Crystal & Space group & System & Functional & Remark & Ballistic Landauer conductance per unit width at μ − E$_F$ = -0.2 eV [G₀/nm] & Ballistic Landauer conductance per unit width at μ − E$_F$ = -0.1 eV [G₀/nm] & Ballistic Landauer conductance per unit width at μ − E$_F$ = +0.1 eV [G₀/nm] & Ballistic Landauer conductance per unit width at μ − E$_F$ = +0.2 eV [G₀/nm] \\
\hline
Hf1 Si2 & No. 63 & freestanding 0.97 nm thick membrane with (010) surface orientation, made, 6 atomic planes, Si termination top and bottom, bulk-truncated d$_{12}$(Si–Hf) = 2.10 Å, 300 K, I ∥ [001] & RPBE on rescaled r2SCAN geometries & not checked against measurements & 10.4 & 11.0 & 9.59 & 8.65 \\